Crystal & Space group & Method & E_f [eV atom⁻¹] \\
\hline
Te2Cl & Cmcm & r2SCAN+D4 & -0.30 \\
NiLa2Ge2 & C2/m, monoclinic & r2SCAN & -0.80 \\
RuHfTe & F-43m, cubic & r2SCAN & -0.72 \\
ZnBaSb & P3m1, trigonal & r2SCAN+rVV10 & -0.78 \\
Ir3S8 & R-3 & r2SCAN & -0.44 \\
CdYbGe & P-62m, hexagonal & r2SCAN & -0.60 \\
NbHg2OF5 & P1, triclinic & r2SCAN+D4 & -2.47 \\
VMnCo3Sn & P3m1 & r2SCAN & -0.15 \\
Na4O5N2 & Fmmm, orthorhombic & r2SCAN+rVV10 & -1.05 \\
AuLi2N & F-43m, cubic & PBEsol & 0.26 \\
KC2O3F3 & Pm & r2SCAN & -1.87 \\
AgTaS3 & Cmcm & vdW-DF3-opt2 & -0.76 \\